Calculated properties

* monoclinic HfO2(-111), bare before 0.8 nm⁻² of HF was added, recoil ejection of F from the surface, kick along the outward normal to the F atom, which has 2 F-Hf bonds to the surface and lies 0.81 Å below the highest atom, 1.31 nm² cell at 0 K, one trajectory after a recoil of 8.47 eV: r2SCAN molecular dynamics (remark: the fragment may still share charge with the slab where its flight was stopped) magnetic moment from the spin density inside the F's atomic spheres at a simulation time of 54.76 fs 0.25 Bohr magnetons